[r2SCAN+rVV10] isolated slab with 8 metal-atom layers built from bulk P42/nmc Hf₀.₅Zr₀.₅O₂ in the (100) orientation, Miller indices referred to a 3.6 × 3.6 × 5.2 Å cell, alternating Hf and Zr planes, 1 NH₃ adsorbed per 37 Å² cell on each surface (remark: not checked against measurements; it may have no barrier to the lower form; only metastable): cation-plane spacing d(1–2), numbered from the outermost plane, mean of top and bottom = 1.423 angstrom, cation-plane spacing d(2–3), numbered from the outermost plane, mean of top and bottom = 2.069 angstrom, cation-plane spacing d(3–4), numbered from the outermost plane, mean of top and bottom = 1.620 angstrom, cation-plane spacing d(4–5), numbered from the outermost plane, mean of top and bottom = 1.956 angstrom
[r2SCAN+rVV10] isolated slab with 6 metal-atom layers built from bulk ferroelectric Pca21 ZrO₂ in the (101) orientation, polarization along the c axis, (1×2) surface cell, 1 O²⁻ added to the positive side and 1 removed from the negative side per 74 Å² (remark: not checked against measurements): out-of-plane distance between metal-ion layers 1 and 2, numbered from the positively poled face = 1.612 angstrom